{"compound": "HfTiMn2Ir2Al2", "space_group": "P-4m2", "method": "r2SCAN meta-GGA", "electrons per atom (filled shells, Ir 5d)": 8.0, "band centre from the valence band top (filled shells, Ir 5d) [eV]": -3.52, "electrons per atom (filled shells, Al 3p)": 2.6, "band centre from the valence band top (filled shells, Al 3p) [eV]": -3.66}